Calculated properties

Co3Ni2Cu2 in C2/m; HSE03; total magnetic moment per atom: 1.1 μB per atom
orthorhombic Ga2STe2 in Imm2, orthorhombic, biaxially strained by -1.5% in the (100) plane; r²SCAN; volume: 28 Å³ per atom
rhombohedral AuLuTe2 in R-3m, rhombohedral; PBEsol; volume: 27 Å³ per atom
trigonal Sn2Zn2SrBa in P-3m1, trigonal; MACE-MPA-0 (machine-learned potential); formation energy: -0.5 eV per atom
monoclinic Zr2Hf3N4 in C2/m, monoclinic, biaxially strained by -2.4% in the (001) plane; PBEsol; mean density of states in a window of roughly ±0.2 eV centred on EF: 0.315 states/eV per atom; energy difference ΔE with respect to the unstrained lattice: 22.64 meV atom⁻¹; average in-plane stress (tensile positive): -12.24 GPa
trigonal NaGeBiTe3 in P3m1, trigonal, +1% [0001] uniaxial strain; SCAN; hole effective mass (harmonic mean over directions): 0.438 m0
HfPt2SSe5 in P3m1; HSE06+D3(BJ); theoretical minimum direct band gap: 1.395 eV
L10 CuAu in P4/mmm, tetragonal, biaxially strained by -3% in the (100) plane; r²SCAN+SOC (remark: doubtful); energy difference ΔE with respect to the unstrained lattice: 6.670 meV atom⁻¹
Ga7As4Sb3 in R3, on the lattice of In7As4Sb3; r²SCAN; theoretical band gap: 0.0 eV
orthorhombic RhPS in Pmn2_1, orthorhombic; r²SCAN; formation energy: -0.8 eV per atom
tetragonal SnZrPb2O6 in P4/mmm, tetragonal; MS1; median of the optical transition energies: 6.192 eV
AuTlI4 in C2/m, at 2 GPa; TASK; median of the optical transition energies: 2.134 eV
rhombohedral CdK2Rb2P2 in R-3m, rhombohedral; r²SCAN; formation energy: -0.4 eV per atom
Pb2SiGe2 in Cm; r²SCAN; shortest Ge–neighbor distance in the first coordination shell: 2.399 Å; d_max from Ge to its first coordination shell: 2.785 Å
orthorhombic Ga2IrO6 in Pnnm, orthorhombic, +2% [100] uniaxial strain; HSE06 (remark: doubtful: the average over energy may be far from the value at the Fermi level itself, and can even change the other way); mean density of states in a window of roughly ±0.4 eV centred on EF: 0.126 states/eV per atom
monoclinic Al2Mg4Y3 in C2/m, monoclinic; LDA; formation energy: -0.2 eV per atom